| Compound | Space group | System | Method | Remark | Result | observed |
|---|---|---|---|---|---|---|
| rock-salt PbTe | Fm-3m | at 300 K | r2SCAN+rVV10 | - | median free path ℓ of the phonons that carry heat 5.1 nm; κ-weighted median phonon speed 1.5 km/s; median τ of heat-carrying phonons 3.2 ps | - |
| Ca(AsF6)2 | I-42d | - | DFT-HSE06 | - | high-frequency relative permittivity 1.79; refraction index 1.34; birefringence Δn 0.017; reflectivity below the band gap 0.021; electronic polarizability 11.7 Å³ per formula unit | - |
| PbNb3S6 | P63/mcm | - | r2SCAN+SOC | The undoped crystal's own electrons and holes change the coefficient by 10 μV/K or more up to 10²¹ per cm³ at 300 K, up to 10²¹ at 600 K and up to 10²¹ at 900 K, and the second set's often at heavier doping and lower temperature too. Those values hang on the overlap, and on giving electrons and holes the same relaxation time. r2SCAN can close a real gap. HSE06 gives these bands no gap | relaxation-time-normalized electrical conductivity of the undoped crystal at room temperature 93 ×10¹⁸ per Ω m s; relaxation-time-normalized electrical conductivity of the undoped crystal at 600 K 90 ×10¹⁸ per Ω m s; relaxation-time-normalized electrical conductivity of the undoped crystal at 900 K 87 ×10¹⁸ per Ω m s | - |
| orthorhombic AgSCN | Pnnm | - | DFT-r2SCAN | - | E_above_hull 276 meV/atom; cohesion energy 4.34 eV/atom; mass density 3.41 g/cm3 | AgSCN (C2/c): density = 4 g/cm³ |